DFT results

Q: What does BLYP give for the (110) facet of CuHfSc in I4mm, No. 107 (film thickness 8.9 Å)?
A: The average DOS within approximately ±0.2 eV of the Fermi level is 0.991 states/eV per atom.

Task: estimate the MS-B86bl result for the (100) facet of CoRuCaSi2 in I-4m2, No. 119 (film thickness 12.0 Å).
Answer: average DOS within approximately ±0.2 eV of the Fermi level 0.559 states/eV per atom

Q: What does r²SCAN+rVV10 give for the (110) facet of Sn4In2NiSc2 in Cmmm, No. 65 (film thickness 12.4 Å)?
A: The average DOS within approximately ±0.2 eV of the Fermi level is 0.469 states/eV per atom.

Task: estimate the r²SCAN+D3(BJ) result for the (101) facet of YMg5 in P4/mmm, No. 123 (film thickness 13.3 Å).
Answer: average DOS within approximately ±0.2 eV of the Fermi level 0.682 states/eV per atom

Q: What does r²SCAN give for the (010) facet of Zr2S3 in C2/m, No. 12 (film thickness 5.4 Å)?
A: The average DOS within approximately ±0.2 eV of the Fermi level is 0.479 states/eV per atom.

Task: estimate the r²SCAN result for a (0001)-oriented film of NiLi2O2 (about 10 Å thick, with sodium in place of the outermost lithium).
Answer: average DOS within approximately ±0.2 eV of the Fermi level 0.373 states/eV per atom, spin polarization ratio near the Fermi energy 67.50 % and maximum site-projected spin moment 1.559 μB

Task: estimate the HSE06 result for the (10-10) facet of Al3AgSc3Ge2 in P-62m, No. 189 (film thickness 5.8 Å).
Answer: average DOS within approximately ±0.2 eV of the Fermi level 0.135 states/eV per atom

Q: What does HSE12s give for the (100) facet of Ti2BN in Cmcm, No. 63 (film thickness 7.8 Å)?
A: The average DOS within approximately ±0.2 eV of the Fermi level is 0.345 states/eV per atom.

Q: What does mBEEF give for a (10-11)-oriented film of VB2 (thickness ≈ 8 Å)?
A: The average DOS within approximately ±0.2 eV of the Fermi level is 0.311 states/eV per atom.

Task: estimate the HSE06 result for the (10-11) facet of Cr6W7 in R-3m, No. 166 (film thickness 4.1 Å).
Answer: average DOS within approximately ±0.2 eV of the Fermi level 0.472 states/eV per atom, spin polarization ratio near the Fermi energy 18.09 % and maximum site-projected spin moment 3.598 μB

Task: estimate the TM result for the (110) facet of InPdPtY in F-43m, No. 216 (film thickness 9.5 Å).
Answer: average DOS within approximately ±0.2 eV of the Fermi level 0.530 states/eV per atom

Task: estimate the rMS-RPBEl result for a (100) film of ZrAu2Al2 (about 8 Å thick).
Answer: average DOS within approximately ±0.2 eV of the Fermi level 0.536 states/eV per atom